appearance of H⁺ from gaseous WH2F under electron impact (co-products: WHF + 2 e⁻); r2SCAN-D4//ωB97X-D3(BJ) (remark: not checked against measurements); thermodynamic threshold energy at 0 K 16.63 eV
amorphous HfO2 on amorphous SiO2, Si atom (bonded to 4 O at 1.59 to 1.63 Å; 3.3 Å from the defect's centre; 1.4 Å into the amorphous SiO2 from the interface) at Ti on Hf's site (charge -1; spin moment 1 μB; at the interface) in a stack; PBEsol ΔSCF on HSE06 geometries (remark: atoms' shifts narrowly missed their lab check; one small model of the interface; includes a wider rearrangement of the stack; the frozen core made Si's shifts 12% too large in test molecules); initial-state component of the Si 2p binding-energy shift, referenced to the average peak position inside the pristine a-SiO2 -0.08 eV; total minus initial-state Si 2p BE shift, both measured from the mean line inside the amorphous SiO2 with the defect absent -0.35 eV
rutile TiO2 (space group P42/mnm), vacancy of Ti, charge -1, spin 1/2, about C1 symmetry, nucleus: Ti with 6 O at 1.77 to 2.14 Å, 2.88 Å from the atom with the most spin; r2SCAN on HSE06 geometries (remark: this charge is never the stable one; the state is in doubt; in a test radical the isotropic part was over 25% off the all-electron value); ⁴⁷Ti isotropic hyperfine coupling constant 2.58 MHz; dipolar hyperfine constant T for ⁴⁷Ti (A∥ = a_iso + 2T) -0.17 MHz
reaction SiH3SiH2SiH2* → SiH2SiH2* + SiH3* on Si/Ti-terminated C54-TiSi2(131) (axes a < b < c); rev-vdW-DF2 (remark: not checked against measurements; a bond is so stretched that an adsorbate may be little more than its pieces); reaction energy with each species adsorbed separately -0.60 eV
a-Ga-Zn-O (cation ratio Ga:Zn = 1:5), nearest metal to an H on metal at an O vacancy holding one H (charge +1); HSE06 ΔSCF on r2SCAN geometries (remark: not checked against measurements; a learned potential made the glass; some sites include a lasting rearrangement of the glass); 1σ scatter in ΔEB(Zn 2p) over 4 sites where the atom is Zn 0.34 eV
L12 Al3Sc, nickel on the aluminum site (Ni_{Al}); PBEsol (remark: not checked against measurements); relaxation volume ΔV_rel -6.1 Å3; min. slope of formation energy vs. (001) in-plane biaxial tensile strain across orientational variants of the defect 32 meV/%; largest (most positive or least negative) strain derivative of the formation energy among defect orientations, (001) biaxial tension 65 meV/%; lowest slope of formation energy vs. tensile strain among defect orientations, uniaxial stress along [100] 13 meV/%; dE_f/dε for uniaxial stress ∥ [100] (ε > 0 in tension, max. over orientations) 41 meV/%
aqueous cleavage of the Si-O bond of SiH-O at a corner of the cage Si4O6, whose other corners bear H (a cluster model of hydrogen silsesquioxane) by water (helped by H3PO4), 1 M etchant, 3 more waters treated explicitly, associative channel; ωB97M-V/SMD//B3LYP-D4 (remark: this method missed its lab check; the change with temperature is unreliable; a lower path may exist); activation free energy at 80 °C (largest rise from the reactants or any earlier minimum) 66.2 kJ/mol; log₁₀(k_TST/s⁻¹) per bond (80 °C, [etchant] = 1 M) 3.1; activation free energy at 160 °C (largest rise from the reactants or any earlier minimum) 82.0 kJ/mol; log₁₀(k_TST/s⁻¹) per bond (160 °C, [etchant] = 1 M) 3.1
a shorted capacitor of wurtzite GaN (0001) between Zr-ended ZrB2(0001) electrodes, 8 cation planes thick, AlB2-type ZrB2 strained to fit the film, abrupt single-domain model, planes counted from the interface that the polarization points away from; r2SCAN+rVV10 (remark: not checked against measurements); local cation–anion polar displacement normal to the interface at cation plane 7 0.68 Å; local cation–anion polar displacement normal to the interface at cation plane 8 -0.99 Å